1. a Σ9(114) grain boundary in Mo with C in hole 1 and C in hole 3 and C for its tight atom: PET-MAD (a learned potential) segregation energy per defect -1.28 eV, boundary energy -1.06 J/m², excess volume 0.860 Å
2. Ru(11-24) GB with S_i at site 1 and S_i at site 3: PET-MAD (a learned potential) segregation energy per defect -1.48 eV, boundary energy 0.232 J/m², excess volume 0.981 Å